With r2SCAN, we obtain for the 193Ir Mössbauer spectrum of Y$_{3}$IrAg in Fmmm a quadrupole splitting ΔE$_{Q}$ of Ir of 1.09 mm/s, an Ir-site V$_{zz}$ of 6.44 ×10²¹ V/m² and a quadrupole asymmetry parameter for iridium of 0.79.
With r2SCAN, we obtain for the 197Au Mössbauer spectrum of La$_{2}$AuIn$_{3}$ in Pmm2 a quadrupole splitting ΔE$_{Q}$ of Au of 4.29 mm/s, an Au-site V$_{zz}$ of 40.3 ×10²¹ V/m² and a quadrupole asymmetry parameter for gold of 0.13.
With r2SCAN, we obtain for the 193Ir Mössbauer spectrum of Ca2IrCuGa in Imm2 a quadrupole splitting ΔE$_{Q}$ of Ir of -3.85 mm/s, an Ir-site V$_{zz}$ of -22.9 ×10²¹ V/m² and a quadrupole asymmetry parameter for iridium of 0.75.
Calculations on the 197Au Mössbauer spectrum of YAuS$_{2}$ in R$\bar{3}$m with r²SCAN+rVV10 yield a quadrupole splitting ΔE$_{Q}$ of Au of -5.14 mm/s, an Au-site V$_{zz}$ of -48.5 ×10²¹ V/m² and a quadrupole asymmetry parameter for gold of 0.00.
With r2SCAN, we obtain for the 193Ir Mössbauer spectrum of Sc4RuIr in P4/mmm a quadrupole splitting ΔE$_{Q}$ of Ir of 0.78 mm/s, an Ir-site V$_{zz}$ of 5.07 ×10²¹ V/m² and a quadrupole asymmetry parameter for iridium of 0.00.
With r2SCAN, we obtain for the 193Ir Mössbauer spectrum of CaIrPtGe$_{2}$ in P4/nmm a quadrupole splitting ΔE$_{Q}$ of Ir of 1.86 mm/s, an Ir-site V$_{zz}$ of 12.1 ×10²¹ V/m² and a quadrupole asymmetry parameter for iridium of 0.00.
Calculations on the 193Ir Mössbauer spectrum of La$_{3}$IrAs in Cmcm with r²SCAN+rVV10 yield a quadrupole splitting ΔE$_{Q}$ of Ir of -1.51 mm/s, an Ir-site V$_{zz}$ of -9.35 ×10²¹ V/m² and a quadrupole asymmetry parameter for iridium of 0.55.
Calculations on the 193Ir Mössbauer spectrum of IrAsTe in P21/c with r2SCAN yield a quadrupole splitting ΔE$_{Q}$ of Ir of 1.24 mm/s, an Ir-site V$_{zz}$ of 6.96 ×10²¹ V/m² and a quadrupole asymmetry parameter for iridium of 0.99.
Calculations on the 193Ir Mössbauer spectrum of Ca$_{5}$Ir$_{2}$Zn$_{5}$ in C2/m with r2SCAN yield a quadrupole splitting ΔE$_{Q}$ of Ir of 2.41 mm/s, an Ir-site V$_{zz}$ of 15.2 ×10²¹ V/m² and a quadrupole asymmetry parameter for iridium of 0.42.
Calculations on the 197Au Mössbauer spectrum of Ca$_{2}$Au$_{3}$Zn$_{6}$ in P$\bar{6}$2m with r2SCAN yield a quadrupole splitting ΔE$_{Q}$ of Au of -2.34 mm/s, an Au-site V$_{zz}$ of -20.4 ×10²¹ V/m² and a quadrupole asymmetry parameter for gold of 0.71.
With r2SCAN, we obtain for 197Au Mössbauer spectroscopy of La6Pt2AuN in #14 a quadrupole splitting ΔE$_{Q}$ of Au of -1.59 mm/s, an Au-site V$_{zz}$ of -14.0 ×10²¹ V/m² and a quadrupole asymmetry parameter for gold of 0.65.
With r2SCAN, we obtain for the 197Au Mössbauer spectrum of Y2Au2Al in P4/mbm a quadrupole splitting ΔE$_{Q}$ of Au of 2.06 mm/s, an Au-site V$_{zz}$ of 19.4 ×10²¹ V/m² and a quadrupole asymmetry parameter for gold of 0.09.